1. In2GaAl2Sb5 in Imm2: GGA-PBE lowest optical phonon at the zone centre (negative if imaginary) 39.39 cm⁻¹
2. rubidium sodium fluoride RbNaF2 in No. 123: PET-MAD-S 1.6 (machine-learned potential) lowest optical phonon at the zone centre (negative if imaginary) -131.4 cm⁻¹
3. zinc metastannate in No. 12: MACE-MPA-0 (machine-learned potential) lowest optical phonon at the zone centre (negative if imaginary) 71.81 cm⁻¹
4. Si5CGe4 in No. 160: PET-OMAD-S (machine-learned potential) lowest optical phonon at the zone centre (negative if imaginary) 55.90 cm⁻¹
5. Li2AgCd intermetallic in No. 216: SevenNet-0 (machine-learned potential) lowest optical phonon at the zone centre (negative if imaginary) 96.21 cm⁻¹
6. LiCaMg2 intermetallic in No. 123: GGA-PBE lowest optical phonon at the zone centre (negative if imaginary) 143.2 cm⁻¹
7. magnesium germanium nitride in No. 156: PET-OMat-S (machine-learned potential) lowest optical phonon at the zone centre (negative if imaginary) 142.5 cm⁻¹
8. SiCO4 in No. 20: GGA-PBE lowest optical phonon at the zone centre (negative if imaginary) 99.06 cm⁻¹
9. In2TeSe in No. 160: PBE+D3 lowest optical phonon at the zone centre (negative if imaginary) 31.45 cm⁻¹
10. titanium palladium silicide TiPdSi2 in No. 26: MACE-MPA-0 (machine-learned potential) lowest optical phonon at the zone centre (negative if imaginary) 48.23 cm⁻¹
11. Ta2W2Mo intermetallic in No. 42: EAM (force field) lowest optical phonon at the zone centre (negative if imaginary) 60.94 cm⁻¹
12. Hf2RuNi in P4/mmm: GGA-PBEsol lowest optical phonon at the zone centre (negative if imaginary) 83.79 cm⁻¹
13. In3GaAlSb5 in R3m: PET-OMat-S (machine-learned potential) lowest optical phonon at the zone centre (negative if imaginary) 22.26 cm⁻¹
14. strontium hafnium titanium oxide Sr2HfTiO6 in No. 87: GGA-PBEsol (remark: doubtful) lowest optical phonon at the zone centre (negative if imaginary) -26.48 cm⁻¹
15. TiVGe2 in Imm2: GGA-PBEsol lowest optical phonon at the zone centre (negative if imaginary) 120.2 cm⁻¹
16. Ca3SSe2 in P-6m2: GGA-PBE lowest optical phonon at the zone centre (negative if imaginary) 71.10 cm⁻¹, mean electronic relative permittivity 5.411
17. AgBiOTe in P4/nmm: GGA-PBEsol lowest optical phonon at the zone centre (negative if imaginary) 41.98 cm⁻¹
18. titanium molybdenum aluminum carbide TiMoAlC in No. 164: PET-MAD-S 1.6 (machine-learned potential) lowest optical phonon at the zone centre (negative if imaginary) 92.87 cm⁻¹
19. HfPtSi2 in Pmn21: GGA-PBEsol lowest optical phonon at the zone centre (negative if imaginary) 74.60 cm⁻¹
20. zirconium titanium silicide ZrTiSi2 in No. 11: GGA-PBEsol lowest optical phonon at the zone centre (negative if imaginary) 160.4 cm⁻¹
21. zirconium titanium tungsten nitride ZrTiW2N2 in No. 38: PET-MAD-S 1.6 (machine-learned potential) lowest optical phonon at the zone centre (negative if imaginary) -67.23 cm⁻¹
22. cadmium manganese telluride CdMnTe2 in No. 164: GGA-PBEsol lowest optical phonon at the zone centre (negative if imaginary) 70.18 cm⁻¹
23. Ni2GaBi intermetallic in No. 31: MACE-MPA-0 (machine-learned potential) lowest optical phonon at the zone centre (negative if imaginary) 64.24 cm⁻¹
24. LaSi2NbO8 in I-4m2: GGA-PBEsol lowest optical phonon at the zone centre (negative if imaginary) 81.53 cm⁻¹, mean electronic relative permittivity 4.614, long-wavelength refractive index (mean over directions) 2.148, birefringence (extraordinary less ordinary index) 0.086
25. indium gallium aluminum phosphide In2GaAl2P5 in No. 160: GGA-PBE lowest optical phonon at the zone centre (negative if imaginary) 44.15 cm⁻¹
26. AuCuAl2 intermetallic in No. 11: PET-MAD-S 1.6 (machine-learned potential) lowest optical phonon at the zone centre (negative if imaginary) 60.47 cm⁻¹
27. Al2Ga3P3As2 in No. 160: PET-OMat-S (machine-learned potential) lowest optical phonon at the zone centre (negative if imaginary) 49.20 cm⁻¹
28. Sc2GaAlN4 in P4/mmm: MACE-MPA-0 (machine-learned potential) lowest optical phonon at the zone centre (negative if imaginary) 76.68 cm⁻¹
29. ZrV2O6H2 in P-3m1: MACE-MPA-0+D3(BJ) (machine-learned potential) (remark: doubtful: it relaxed to a cell whose proportions differ from the given one's by over 8%) lowest optical phonon at the zone centre (negative if imaginary) 63.91 cm⁻¹
30. graphite (C) in P63/mmc: rev-vdW-DF2 lowest optical phonon at the zone centre (negative if imaginary) 48.16 cm⁻¹
31. tin platinum sulfide SnPtS4 in No. 74: SevenNet-0 (machine-learned potential) lowest optical phonon at the zone centre (negative if imaginary) 39.91 cm⁻¹
32. ZrTi2N3 in Immm: PET-OMAD-S (machine-learned potential) lowest optical phonon at the zone centre (negative if imaginary) 191.7 cm⁻¹